DFT results

With r²SCAN+rVV10, we obtain for a neutral Rh vacancy (4-fold site) in MnRh6SiAs3 in P-6m2 (33-atom cell, from the pure elements) (remark: doubtful: it includes the strain energy of another functional's geometry) a defect formation energy of 1.63 eV.
Calculations on a $\mathrm{Ag_{Au}}^{0}$ center in tetragonal HfAuAg in P4/nmm (24 atoms per supercell, pure elements as reference) with DFT (PBEsol) yield a defect formation energy of 0.76 eV.